Simulation summary

Formula; Symmetry; System; observed; Method; Remark; Result
trigonal Al2CuPt3; P3m1; -; -; MACE-MPA-0 (machine-learned potential); -; bulk modulus B 165 GPa
Li2Ba2AsBi; Amm2; -; -; r2SCAN meta-GGA; -; mean atomic volume 30.4 Å³/atom
tetragonal Tl2AsBi; I-42d; (110)-plane biaxial strain: -2.4%; -; SG4; -; DOS within ~0.2 eV of E_F 0.170 states/eV per atom
orthorhombic PdCo; Pmma; -; -; PBEsol+DMFT; -; "largest local d moment surviving at long times in the paramagnet 1.655 μB; largest instantaneous d-shell moment m_inst 1.903 μB; mass enhancement m*/m 4.838"
Ba4TiRuO8; Cmmm; -; -; GGA-PBEsol; -; magnetic moment per atom 0.14 Bohr magnetons per atom
monoclinic Al3Ga2AsSb4; Cm; -; -; HSE06 hybrid DFT; -; computed E_g (direct) 1.152 eV
tetragonal MnMg4Se4Te; I-4; -; -; r2SCAN meta-GGA; -; Debye temperature from elastic wave velocities 235.3 K
orthorhombic Ru2MoZr3Si3; Amm2; under uniaxial strain of -1% in the [001] direction; -; optB88-vdW; doubtful: the average over energy may be far from the value at the Fermi level itself, and can even change the other way; DOS within ~0.2 eV of E_F 0.366 states/eV per atom
orthorhombic CdK2SiTe4; Fmm2; (010)-plane biaxial strain: +2.25%; -; r2SCAN meta-GGA; -; "harmonic average of the effective mass of holes over crystal directions 0.653 m_0; energy difference ΔE with respect to the unstrained lattice 4.636 meV/atom; average in-plane stress (tensile positive) 0.953 GPa"
FeSeO; P21/c; at 15 GPa; -; PET-OMat-S (machine-learned potential); -; mean atomic volume 13.6 Å³/atom
tetragonal CdRhSr2N; P4/mmm; -; -; r2SCAN meta-GGA; -; heat of formation -0.55 eV atom⁻¹
tetragonal CaO2; I4/mmm; at a pressure of 8 GPa; -; GGA-PBEsol; -; mean atomic volume 10.9 Å³/atom
V4N; Pm-3m; +1% biaxial strain in the (110) plane; -; HSE06 hybrid DFT; -; "DOS within ~0.2 eV of E_F 0.551 states/eV per atom; energy difference ΔE with respect to the unstrained lattice -11.94 meV/atom; average in-plane stress (tensile positive) -8.153 GPa"
CrC2; P6/mmm; on the lattice of CrB2; -; PBEsol+DMFT; -; "largest local d moment surviving at long times in the paramagnet 1.386 μB; largest instantaneous d-shell moment m_inst 2.356 μB; mass enhancement m*/m 2.648"
monoclinic Ru7Co3; C2/m; -; -; PET-OMat-S (machine-learned potential); -; bulk modulus B 266 GPa
cinnabar (HgS); P3221; at 1 GPa; HgS (cinnabar, P3121) at ambient pressure: a = 4.15, c = 9.5 Å, density = 8.1 g/cm³; HSE06+D3; -; "cell parameter a 4.182 angstrom; lattice parameter c 9.499 angstrom; density 8.057 g cm⁻³; mean nearest-neighbor separation 2.376 angstrom; shortest S–neighbor distance in the first coordination shell 2.376 angstrom; maximum distance from S to its first-shell neighbors 2.376 angstrom"